First-principles data

crystal  symmetry  system  method  remark  result  experimental value
In2 Ni2 O7  Fd-3m, #227  (331)-oriented surface, no spin  r2SCAN  may be polar  E_surf 1.68 J m⁻²  -
Ba1 I4 Sr1  P2_12_12_1, #19  (301)-oriented surface  r2SCAN+rVV10  perhaps lowered by a distortion  E_surf 0.31 J m⁻²  -
Ge1 Se1 Ti1  P4/nmm, #129  -  r2SCAN+rVV10  -  magnetic moment per atom 0.00 μ_B/atom  -
As1 Cs3 Ga2 Se3  Pnma, #62  -  G₀W₀@r2SCAN  -  calculated G₀W₀ gap 2.85 eV  -
MoTe2  P-62c  (0001) surface  r2SCAN  -  E_vac − E_VBM 5.05 eV  MoTe2 (P63/mmc): ionisation energy 4.9 eV ((0001) face, photoemission)
Cd6 Ti2 V5 W5  P4mm, #99  -  r2SCAN, for its lowest face  -  surface energy γ 0.64 J m⁻²; work function 4.06 eV  -
antiperovskite Co3SnC  -  -  r2SCAN  -  magnetic moment per atom 0.58 μ_B/atom  -
Bi2 K6 O1  Amm2, #38  (001)-oriented surface  r2SCAN  on the first side of (001), nearest to K  energy barrier for dissociating gaseous H2 on the surface (r²SCAN) 0.05 eV; ETS for H2 dissociation in r2SCAN 0.05 eV  -
La3VO7  P63  -  r2SCAN  -  rigidity modulus 42 GPa; E-modulus 112 GPa  -
Ge2 Pd1  Cmce, #64  -  PBEsol  -  rigidity modulus 37 GPa; E-modulus 100 GPa  -
Al3 C3 Cr1  P6_3/mmc, #194  -  r2SCAN  -  cell volume per atom 10.7 Å³ per atom  -
Sc2TiN3  P-3m1  -  r2SCAN  -  cell volume per atom 10.6 Å³ per atom  -